Calculations on Ir_Nb in B-niobium pentoxide [C2/c] with r²SCAN yield a distance from the Ir atom to its nearest neighbour, O (charge +1) of 1.82 Å, a displacement of the Ir atom from the lattice site (charge +1) of 0.17 Å, a distance from the Ir atom to its nearest neighbour, O (charge -1) of 1.93 Å, a displacement of the Ir atom from the lattice site (charge -1) of 0.22 Å, a distance from the Ir atom to its nearest neighbour, O (charge -2) of 1.97 Å and a displacement of the Ir atom from the lattice site (charge -2) of 0.23 Å.